DFT results

Within HSE06, PbFCl-type strontium chlorofluoride is found to have a calculated band gap of 7.36 eV.
Within HSE06, Cs1 H3 Li2 O3 [Cmcm] is found to have a calculated band gap of 5.80 eV.
Within r²SCAN, rock-salt TiN [Fm-3m] is found to have a calculated band gap of 0.00 eV. Experimentally, it has a band gap of 0 eV (rock-salt (B1), a metal, no gap).
yttrium nickel aluminum sulfide (Y3NiAlS7) [P6_3] was studied in HSE06, where its calculated band gap equals 2.87 eV.
Ge2 K1 N3 [Cmc2_1] was studied in r2SCAN+rVV10, where its calculated band gap equals 2.29 eV.
Na4Pt3O8 [R-3m] was studied in HSE06, where its calculated band gap equals 2.85 eV.
Na2 O7 Si2 Zn2 [Ama2] was studied in HSE06, where its calculated band gap equals 5.31 eV.
Within HSE06, sodium copper arsenide (Na2CuAs) [Cmcm] is found to have a calculated band gap of 1.28 eV.
ordered Cd0.5Zn0.5Te0.25Se0.75 [C2] was studied in HSE06, where its calculated band gap equals 1.78 eV.
Within r²SCAN, Br2 Ca3 Si1 [Immm] is found to have a calculated band gap of 0.40 eV.
Within HSE06, Er2S3 (erbium sesquisulfide) [Pnma] (remark: 4f levels left out) is found to have a calculated band gap of 1.38 eV. In experiments on Er2S3 (monoclinic, P21/m), the band gap is 2.58 eV (single crystal).
Al1 As1 In2 S3 [Cm] was studied in HSE06, where its calculated band gap equals 1.37 eV.